Compound; Space group; Case; expt.; Theory; Remark; Result
intermetallic MnAu₅Ag₂; I4/mmm, No. 139; -; -; LDA; -; formation energy from the elements 0.00 eV/atom
C₆H₁₀N₄O; P1̄, No. 2; -; -; PBEsol+D3(BJ); -; theoretical min. direct gap 3.896 eV
Sr₂CaGa₂P₄ (strontium calcium gallium phosphide); P1, No. 1; +1.5% strain along [100], no Poisson relaxation; -; PBEsol; -; "direction-averaged hole mass mh (harmonic mean) 0.305 m0; energy difference ΔE with respect to the unstrained lattice 1.192 meV/atom; σ_uniaxial (tensile > 0) 1.200 GPa"
ScNiO₃ (scandium nickel oxide); Pnma, No. 62; FM state; -; PBEsol; -; maximum local spin moment 0.674 μ_B
intermetallic Co₃AgCu₄; Cm, No. 8; -; -; r²SCAN; -; mean atomic volume 12.1 Å³ per atom
Y₆CoBiSb (yttrium cobalt bismuth antimonide); P6̄, No. 174; +3% (101̄0) biaxial strain; -; PET-MAD-S 1.6 (machine-learned potential); -; mean atomic volume 28.2 Å³ per atom
SnSTe; P2/m, No. 10; -; -; rVV10; -; mean atomic volume 28.5 Å³ per atom
ordered Ba₀.₅Sr₀.₅Zn; R3m, No. 160; -; -; WC; -; lowest q = 0 optical phonon frequency ν_opt (minus sign if imaginary) 63.32 1/cm
Ni4Ag5Cu; P4/mmm; -; -; MACE-MPA-0 (machine-learned potential); without LO-TO splitting; highest phonon wavenumber at q = 0 (without LO–TO splitting) 200 1/cm
intermetallic CoNi; Pmma, No. 51; pressure: 20 GPa; CoNi (Fm-3m) at ambient pressure: ordered moment = 1.8 μB (for Co, neutron diffraction); r²SCAN-L; -; "mean density of states in a window of roughly ±0.2 eV centred on EF 0.861 states/eV per atom; mean carrier speed at the Fermi energy 3.045 10⁵ m/s; spin polarization around the Fermi energy -69.71 %; maximum local spin moment 1.715 μ_B"
Lu₂Cu₂SrPbTe₆; Amm2, No. 38; -; -; MS-PBEl; -; electron effective mass m* 0.44 m0
TiGeO₄; P4̄m2, No. 115; -; -; PBEsol; -; mean atomic volume 9.7 Å³ per atom
Co3Ir2Si5; C2/m; +0.8% uniaxial strain along [100]; -; PET-MAD-S 1.6 (machine-learned potential); -; "energy difference ΔE with respect to the unstrained lattice 0.403 meV/atom; σ_uniaxial (tensile > 0) 1.363 GPa"
4H-zinc monosulfide; -; +1% (112̄0) biaxial strain; unstrained ZnS (4H, P63mc): band gap = 3.85 eV; evGW@r²SCAN; -; theoretical E_gap 3.87 eV
LaCoGa5; P4/mmm; -; -; MACE-MPA-0 (machine-learned potential); -; "C44 48.87 GPa; Voigt-Reuss-Hill Poisson ratio ν_VRH 0.217; longitudinal sound velocity vl (polycrystalline) 4.558 km/s; transverse elastic wave velocity in the polycrystal 2.740 km/s; ΘD (elastic) 338.6 K"
intermetallic TaV₃Cu₂; C2/m, No. 12; -; -; PBEsol; -; formation energy from the elements 0.05 eV/atom